Computed values

PBEsol ΔSCF on r²SCAN+rVV10 geometries gives a B atom (bonded to 3 F, and to O of the surface) of intact adsorbed BF3 on α-cristobalite SiO$_2$(101) with OSiMe3 and OH coverages of 2.4 and 2.4 nm⁻² (coverage 0.61 per nm²) (remark: not checked against measurements; one of several forms of this termination) a B 1s binding energy shift relative to B bonded to 3 F in gas-phase BF$_3$ of -2.93 eV.

r²SCAN predicts that an In atom (bonded to 5 O; 3.97 Å from the defect) at an O vacancy (charge +2; the missing O was bonded to 2 In and 1 Ga; nearest metals In at 2.1 Å, In at 2.5 Å, Ga at 2.6 Å, Ga at 3.2 Å and Zn at 3.6 Å) in low-density amorphous InGaZnO$_4$ (5.53 g/cm³) (remark: not checked against measurements; a learned potential made the glass; includes a lasting rearrangement of the glass; without the cell's charged background, about 0.2 eV higher per unit of positive charge; with the core hole its sign may differ) has a ΔE$_B$(In 1s, initial state) with respect to the pristine-film In average of 0.07 eV and an In 1s binding energy shift in the initial-state approximation, relative to the same atom without the defect of 0.12 eV.

r²SCAN+rVV10//rev-vdW-DF2 predicts that the elementary step N$_2$H$_4$* → NH$_2$NH* + H* over Mo(110) in the presence of 1.7 adsorbed PhEt molecules per nm² (1.75 nm² cell, PhEt: ethylbenzene) (remark: the same calculation in rev-vdW-DF2 missed its lab check on clean surfaces' barriers; the search may have missed a lower arrangement of the layer) has an activation energy from the adsorbed reactant of 0.44 eV and a reverse E$_a$ relative to isolated adsorbed products of 2.03 eV.

RPBE gives an isolated W adatom on Ru(0001) with 25% In in the top layer (remark: not checked against measurements; the added element's arrangement is assumed) a lowest-barrier direction's hop activation energy of 2.149 eV and an exchange-mechanism migration barrier of the adatom at the surface of 2.201 eV.

optB88-vdW//r²SCAN+rVV10 predicts that tricarbonyl(trimethylenemethane)ruthenium adsorbed on hydroxylated m-ZrO$_2$(-111) with 4.5 bridging OH/nm² (1.33 nm² cell) (remark: not checked against measurements) has a molecular adsorption energy (negative if bound) of -0.81 eV.

a mean-field microkinetic model on RPBE//rev-vdW-DF2 (worse than guessing on published processes) predicts that thermal ALD of Rh on Rh(211) using Rh(acac)(CO)$_2$ and HCOOH (doses: 10 Pa for 2 s then 100 Pa for 10 s, with 5 s purges, acac: acetylacetonate) (remark: this model missed its lab check; every site acts as a step edge in the model; the precursor already loosens a ligand as it lands; the model has no sink for the precursor's carbon, so any that stays limits growth; no growth of Rh, with solid C favoured; that may be false, as this functional puts deposition too far uphill) has a net per-cycle Rh growth at 100 °C of 0.00 atoms/nm², a net per-cycle Rh growth at 200 °C of 0.00 atoms/nm² and a net per-cycle Rh growth at 300 °C of 0.072 atoms/nm².

r²SCAN+rVV10 predicts that polar orthorhombic (Pca21) HfO$_2$ ((001) film at -1% biaxial strain, uniform polarization reversal with oxygen crossing the cation planes, through Pbcm) (remark: not checked against measurements) has an energy barrier to polarisation reversal, ΔE$_b$ of 168.9 meV per formula unit and a P$_s$ = ΔP/2 along the c axis of 67.3 μC/cm².